Calculations on La₂ZnMnO₆ (space group No. 12) with r2SCAN+U yield an electron mass (at 23° from a) of 1.1 m_e, an electron mass (at 23° from the normal to the ab plane) of 1.1 m_e and an electron mass (along b) of 1.2 m_e.
Calculations on Y2Ir3PdGa4 (space group P-4m2) with r2SCAN yield a wavelength (dip in reflectance) of 610 nm and a reflectance (dip in reflectance) of 52 %.
Calculations on BaZn9Al2 (space group I41/amd) with r2SCAN yield a width of hyperbolic range of 0.00 eV and a mean interband ε2 from 800 to 2500 nm of 66.
With r2SCAN, we obtain for CaHfS3 (space group Pnma) a hole mass (along b) of 0.26 m_e, a hole mass (along c) of 0.86 m_e and a hole mass (along a) of 1.2 m_e.
With r2SCAN, we obtain for Ti₂Nb₃Mo₄ (space group No. 164) a nearest neighbours (Nb–Mo) of 2.64 Å, a nearest neighbours (Ti–Mo) of 2.68 Å and a nearest neighbours (Mo–Mo) of 2.69 Å.
With r2SCAN+rVV10, we obtain for C₃H₄N₄ (space group No. 2) a mean electron effective mass of 6.00 m_e.
Calculations on YNi3Si2 (space group P63/mmc) with r2SCAN yield a states at the Fermi level of 0.58 per eV per atom.
Calculations on Sc₃WMn₈ (space group No. 1) with r2SCAN yield an elastic constant (C45) of 1.7 GPa, an elastic constant (C46) of 0.0 GPa and an elastic constant (C56) of 3.5 GPa.
Calculations on Ba₂GdTaO₆ (space group No. 225) with r2SCAN yield a mean Bader basin volume (Ba) of 23.4 Å³, a mean Bader basin volume (Gd) of 13.7 Å³, a mean Bader basin volume (Ta) of 8.8 Å³ and a mean Bader basin volume (O) of 14.2 Å³.
With r2SCAN, we obtain for Hf₂FeIr₉ (space group No. 123) a log moment slope with log volume of 0.75 and a hydrostatic bulk modulus of 302 GPa.
With r2SCAN, we obtain for NaLiZn₃O₄ (space group No. 8) a volume of 11 Å³/atom.
With r2SCAN, we obtain for Sr₅CaAu₆ (space group No. 71) a permittivity at 633 nm (ε1) of -4.5 and a permittivity at 633 nm (ε2) of 4.6.